formula  symmetry  case  theory  remark  result
Sr2RuFeO6  Fm-3m  N substituting for O, 16.7% N  PBE  not the ground state; doubtful  density of states within about 0.4 eV of the Fermi level 0.454 states/eV per atom; net spin moment of the cell 3.024 μB
tetragonal Al2GaInN4  I-4  tin replacing aluminum (Sn_Al) (site 2 of 2), site fraction 1/8  PBE  -  substitution energy 4.26 eV
orthorhombic Cu2CoTi  Pmmm  -  revPBE  -  density of states within about 0.2 eV of the Fermi level 0.609 states/eV per atom; mean Fermi velocity 3.227 10⁵ m/s; spin polarisation near the Fermi level -18.25 %; largest spin moment on one atom 0.652 μB
rhombohedral antimony  R-3m  (11-20) slab, 6.5 Å thin film  PBE  -  ionization energy 4.58 eV